{"compound": "Pt3Ge", "space_group": "I4/mcm, #140", "method": "r²SCAN+SOC", "electronic density of states near the Fermi level (within about 0.4 eV) [states/eV per atom]": 0.351}
{"compound": "Mg2CdZnS3Te", "space_group": "Pm, #6", "method": "HLE17", "hole effective mass mh* harmonically averaged over directions [m_e]": 0.505}